{"compound": "rhombohedral BaTiO3", "space_group": "R3m", "system": "Au on Ti's site", "method": "DD-RSH-CAM", "emission width at 300 K (electron capture at charge -1) [eV]": 0.90}
{"compound": "zinc-blende ZnS", "system": "C in an interstitial position", "method": "DD-RSH-CAM", "remark": "a lower state may be missing; this method missed its lab check on levels", "emission width at 300 K (electron capture at charge +1) [eV]": 0.52}
{"compound": "fluorite ceria", "system": "Rh incorporated on the Ce sublattice", "method": "DD-RSH-CAM", "emission width at 300 K (hole capture at charge -2) [eV]": 0.57}
{"compound": "cubic scandium oxide", "space_group": "No. 206", "system": "Ag incorporated on the Sc sublattice, substitutional site 8a, coordination number 6 with O ligands, mean bond length at the site 2.12 Å", "method": "HSE", "emission width at 300 K (electron capture at charge -1) [eV]": 0.72}
{"compound": "ferroelectric lithium tantalate", "space_group": "No. 161", "system": "Pt incorporated on the Li sublattice", "method": "DD-RSH-CAM", "remark": "a charge may not be stable", "emission width at 300 K (hole capture at charge +2) [eV]": 0.87}
{"compound": "monoclinic ordered Sc₀.₁₂₅Al₀.₈₇₅N", "space_group": "No. 8", "system": "Ar in an interstitial position, atomically ordered alloy", "method": "DD-RSH-CAM", "remark": "the carriers may be the host's own; a lower state may be missing; a charge may not be stable; not converged with the cell's size; this method missed its lab check on levels", "emission width at 300 K (electron capture at charge +1) [eV]": 0.73}
{"compound": "cubic ordered Ga₀.₈₇₅Al₀.₁₂₅As", "space_group": "No. 216", "system": "Ba incorporated on the Al sublattice, atomically ordered alloy", "method": "HSE", "remark": "not checked against measurements", "emission width at 300 K (electron capture at charge 0) [eV]": 0.33}
{"compound": "monoclinic arsenic triselenide", "system": "Co in an interstitial position", "method": "HSE", "remark": "a lower state may be missing; this method missed its lab check on levels", "emission width at 300 K (electron capture at charge +2) [eV]": 0.19}
{"compound": "cubic ordered Mg₀.₇₅Cd₀.₂₅Te", "space_group": "No. 215", "system": "Pt in an interstitial position, atomically ordered alloy", "method": "DD-RSH-CAM", "remark": "a lower state may be missing; this method missed its lab check on levels", "emission width at 300 K (electron capture at charge +1) [eV]": 0.35}
{"compound": "α-tellurium dioxide", "system": "Pt incorporated on the Te sublattice", "method": "HSE", "emission width at 300 K (electron capture at charge -1) [eV]": 0.69}
{"compound": "wurtzite beryllium oxide", "space_group": "No. 186", "system": "Sc incorporated on the Be sublattice", "method": "HSE", "remark": "this method missed its lab check on levels", "emission width at 300 K (hole capture at charge 0) [eV]": 0.82}
{"compound": "tetragonal lead titanate", "system": "Br incorporated on the O sublattice, site 1b, first coordination shell 1 × Ti, average site–Ti distance 1.76 Å", "method": "DD-RSH-CAM", "remark": "this method missed its lab check on levels", "emission width at 300 K (hole capture at charge 0) [eV]": 0.70}